Simulation summary

Calculations on an O atom (neighbours Zn at 1.96 Å (which has 4 O), In at 2.04 Å (6 O), In at 2.09 Å (6 O); 2.54 Å from the defect) at interstitial H (charge -1; as H on metal; nearest metals Ga at 1.7 Å, Zn at 1.8 Å, Ga at 2.5 Å, In at 2.9 Å and In at 3.2 Å) in amorphous InGaZnO4 (cooled at 3 K/ps) with r2SCAN (remark: not checked against measurements; a learned potential made the glass; usually not the lowest form at this charge; without the cell's charged background, about 0.2 eV higher per unit of positive charge; with the core hole its sign may differ) yield an initial-state oxygen 1s core-electron binding energy minus its mean value in the film without defects of -0.92 eV and an initial-state ΔBE(O 1s) vs. the same atom without the defect of -0.76 eV.